Computed values

formula & symmetry & method & longitudinal sound velocity vl (polycrystalline) [km s⁻¹] & shear sound speed (polycrystalline) [km s⁻¹] & Debye temperature from elastic constants [K] & experiment \\
\hline
RbCd2BO3BrCl & #146 & GGA-PBEsol & 3.145 & 1.536 & 173.8 & - \\
Nb5VMo2 & #5 & r²SCAN & 5.337 & 2.120 & 279.2 & - \\
MgYPdRh & #216 & SevenNet-l3i5 (machine-learned potential) & 4.274 & 1.740 & 221.2 & - \\
Ga4As3P & #8 & GGA-PBEsol & 5.117 & 2.974 & 350.6 & - \\
CdSnSe2 & #123 & GGA-PBEsol & 3.881 & 2.053 & 236.1 & - \\
V6WGe & #200 & PET-OMat-S (machine-learned potential) & 5.743 & 2.787 & 387.6 & - \\
MoNb & #227 & PET-OMAD-S (machine-learned potential) & 5.412 & 2.489 & 329.4 & Nb0.5Mo0.5 (alloy, bcc, Im-3m): Debye temperature = 380 K (calorimetric) \\
MnCo4InGa2 & #47 & GGA-PBEsol & 5.438 & 2.687 & 390.3 & - \\
In2Al3As4Sb & #8 & GGA-PBEsol & 4.697 & 2.597 & 291.0 & - \\
BaAu & #166 & GGA-PBEsol & 2.060 & 1.028 & 101.2 & - \\
Cs2MgGeCl6 & #225 & PET-MAD-S 1.6 (machine-learned potential) & 4.079 & 2.365 & 257.5 & - \\
Na2Li2Zn2Se3S & #8 & HSE & 4.123 & 2.335 & 282.6 & - \\